Task: estimate the DFT (r2SCAN) result for NaYSeS (Cm).
Answer: hole mass (harmonic mean over directions) 0.574 m_e, highest zone-centre vibration of the computed cell 258.8 cm⁻¹ and energy of mixing from NaYS2 and NaYSe2 in the R-3m structure 5.681 meV/atom

Q: What does DFT-PBEsol give for YInAl2O6 (Imm2, No. 44)?
A: The hole mass (harmonic mean over directions) is 1.496 m_e and the energy of mixing from YAlO3 and InAlO3 in the Imma structure is 10.62 meV/atom.

Q: What does rev-vdW-DF2 give for MoWS6 (P4cc, No. 103)?
A: The hole mass (harmonic mean over directions) is 0.939 m_e.

Q: What does DFT-PBEsol give for Sc3Y2AlN6 (C2)?
A: The hole mass (harmonic mean over directions) is 0.681 m_e.

Q: What does DFT-PBE give for SnCSi22 (P1, No. 1) (remark: doubtful)?
A: The hole mass (harmonic mean over directions) is 0.250 m_e.

Task: estimate the LDA (VWN) result for Ga4TeSSe2 (P3m1, No. 156).
Answer: hole mass (harmonic mean over directions) 0.248 m_e

Q: What does r2SCAN+rVV10 give for a freestanding sheet of 2H-MoTe2 (P6_3/mmc, No. 194) (thickness of 2 layers) (remark: doubtful: two programs disagree under rev-vdW-DF2)?
A: The hole mass (harmonic mean over directions) is 0.622 m_e.

Task: estimate the RPBE result for BaCa2As2 (Cmc2_1, No. 36).
Answer: hole mass (harmonic mean over directions) 0.402 m_e

Q: What does optB88-vdW give for a freestanding sheet of HfZrSe4 (C2/m, No. 12) (1-layer slab)?
A: The hole mass (harmonic mean over directions) is 0.185 m_e.

Q: What does DFT-PBE give for HfZrTiSiO8 (P2, No. 3) (remark: doubtful)?
A: The hole mass (harmonic mean over directions) is 2.956 m_e.

Task: estimate the GLLB-SC result for Mo4S3Te4Se (Pm, No. 6).
Answer: hole mass (harmonic mean over directions) 1.677 m_e

Task: estimate the DFT-PBEsol result for Tl2Ga2SeS3 (Pma2, No. 28).
Answer: hole mass (harmonic mean over directions) 0.547 m_e